Computed values

DFT (PBE) gives Hf$_2$TiMoSi$_4$ [Pm] a density of states within about 0.4 eV of the Fermi energy of 0.552 states/eV per atom. PBE+D3(BJ) gives a Br-on-Te substitution (Br$_\text{Te}$) (next to 3 Hf) in Hf$_2$TiSe$_4$Te$_2$ [P3m1] (25% Br doping) (remark: doubtful) a density of states within about 0.4 eV of the Fermi energy of 0.320 states/eV per atom. DFT (PBEsol) gives a C-on-N substitution (C$_\text{N}$) in ZrAlN$_2$ [P-3m1] (5.56% C doping) a density of states within about 0.4 eV of the Fermi energy of 0.243 states/eV per atom. DFT (PBEsol) predicts that a Zr-on-Ti substitution (Zr$_\text{Ti}$) in HfTi$_2$N$_3$ [I4/mmm] (25% Zr doping) has a density of states within about 0.4 eV of the Fermi energy of 0.369 states/eV per atom. DFT-LDA predicts that a neutral Pd-on-Cd antisite (Pd$_\text{Cd}$) in Pd$_5$CdAs [P4/mmm] (28 atoms per supercell) has a density of states within about 0.4 eV of the Fermi energy of 0.479 states/eV per atom. r2SCAN meta-GGA gives Cd substituting for Li in LiFeP [P4/nmm] (25% Cd) a density of states within about 0.4 eV of the Fermi energy of 0.360 states/eV per atom. DFT (PBE) gives CuOsO$_3$ [R-3c] a density of states within about 0.4 eV of the Fermi energy of 0.718 states/eV per atom. PW91 predicts that ZrTi$_2$N$_3$ [P-3m1] has a density of states within about 0.4 eV of the Fermi energy of 0.373 states/eV per atom. DFT (PBEsol) predicts that ZrV$_2$CN$_2$ [P3m1] has a density of states within about 0.4 eV of the Fermi energy of 0.618 states/eV per atom. DFT-LDA gives a neutral As vacancy (V$_\text{As}$) in GaAlNAs [R3m] (28 atoms per supercell) a density of states within about 0.4 eV of the Fermi energy of 0.128 states/eV per atom. r2SCAN meta-GGA gives Mo substituting for Zr (site 1 of 2) in HfZr2TiSi4 [Pm] (1 in 8) a density of states within about 0.4 eV of the Fermi energy of 0.352 states/eV per atom. r2SCAN meta-GGA predicts that GdErV$_2$O$_8$ [I-4m2] has a density of states within about 0.4 eV of the Fermi energy of 0.235 states/eV per atom, a degree of spin polarisation around E$_F$ of -100 % and a largest on-site spin moment of 6.881 μB. DFT-LDA gives Si$_7$C [P-43m] a density of states within about 0.4 eV of the Fermi energy of 0.082 states/eV per atom and a mixing enthalpy (reference states: C and Si, both in space group Fd-3m) of 178.3 meV per atom. r2SCAN meta-GGA gives Ag$_2$Cd [P6$_3$/mmc] a density of states within about 0.4 eV of the Fermi energy of 0.314 states/eV per atom. r2SCAN meta-GGA gives a Cd-on-Au substitution (Cd$_\text{Au}$) (next to 5 In and 3 Sn) in Au$_2$In$_3$Sn [R-3m] (25% Cd doping) a density of states within about 0.4 eV of the Fermi energy of 0.342 states/eV per atom. PW91 gives Li3Ag5 [P3m1] a density of states within about 0.4 eV of the Fermi energy of 0.316 states/eV per atom. WC predicts that a neutral Au vacancy (next to 1 Au and 2 Sb) in La2Au3Sb [Pmm2] (under +1% of biaxial strain in the (001) plane (on the ordered crystal's own axes), 24-atom cell) has a density of states within about 0.4 eV of the Fermi energy of 0.647 states/eV per atom. r2SCAN meta-GGA gives Hf$_2$Ta$_2$NbC$_5$ [C2/m] a density of states within about 0.4 eV of the Fermi energy of 0.276 states/eV per atom. LDA (VWN) gives orthorhombic PtSi [Pnma] (under -2% of biaxial strain in the (001) plane) a density of states within about 0.4 eV of the Fermi energy of 0.252 states/eV per atom. rVV10 predicts that a neutral Se-on-Ge antisite (Se$_\text{Ge}$) in GeSc$_2$Se$_2$Te$_2$ [R3m] (28 atoms per supercell) has a density of states within about 0.4 eV of the Fermi energy of 0.256 states/eV per atom. optB88-vdW predicts that a Sn-on-In substitution (Sn$_\text{In}$) in InGaAsSb [R3m] (1/7 substitution) (remark: doubtful) has a density of states within about 0.4 eV of the Fermi energy of 0.145 states/eV per atom. DFT (PBEsol) predicts that CsSi [Cmcm] (remark: doubtful) has a density of states within about 0.4 eV of the Fermi energy of 0.497 states/eV per atom. DFT (PBEsol) gives a neutral Ag-on-In antisite (Ag$_\text{In}$) in AgInTe$_2$ [R3m] (28 atoms per supercell) (remark: doubtful) a density of states within about 0.4 eV of the Fermi energy of 0.263 states/eV per atom. DFT (PBE) gives a Cl-on-Se substitution (Cl$_\text{Se}$) (site 1 of 3) in TaMoSSe$_3$ [P3m1] (16.7% Cl doping, +1% biaxial strain in the (0001) plane) a density of states within about 0.4 eV of the Fermi energy of 0.190 states/eV per atom. DFT (PBEsol) gives a neutral Ca-on-Ba antisite (Ca$_\text{Ba}$) in cubic double perovskite Ba$_2$CaOsO$_6$ (30 atoms per supercell) (remark: doubtful) a density of states within about 0.4 eV of the Fermi energy of 0.569 states/eV per atom. DFT (PBEsol) predicts that a neutral Ti vacancy (V$_\text{Ti}$) (site 2 of 2) in Ti$_4$Si$_3$Ge [P2/m] (32 atoms per supercell) has a density of states within about 0.4 eV of the Fermi energy of 0.633 states/eV per atom. PBE+D3 gives a C-on-N substitution (C$_\text{N}$) in Al$_2$NP [R-3m] (1/7 substitution) a density of states within about 0.4 eV of the Fermi energy of 0.170 states/eV per atom. DFT (PBE) gives Nb substituting for Ta in GaTa4Se8 [F-43m] (25% Nb) (remark: doubtful) a density of states within about 0.4 eV of the Fermi energy of 0.404 states/eV per atom. DFT (PBE) predicts that a Sn-on-Si substitution (Sn$_\text{Si}$) (9-fold site) in TiPdSi$_2$ [P2$_1$/m] (25% Sn doping) has a density of states within about 0.4 eV of the Fermi energy of 0.546 states/eV per atom. DFT (PBE) predicts that Sc3Hf3FeTe2 [Amm2] (remark: doubtful) has a density of states within about 0.4 eV of the Fermi energy of 0.889 states/eV per atom. DFT (PBEsol) gives an In-on-Tl substitution (In$_\text{Tl}$) in Zintl phase NaTl (6.25% In doping) (remark: doubtful: the k-mesh, or the interpolation on it, may be too coarse) a density of states within about 0.4 eV of the Fermi energy of 0.323 states/eV per atom. DFT (PBE) gives CuInSSe [P3m1] a density of states within about 0.4 eV of the Fermi energy of 0.202 states/eV per atom.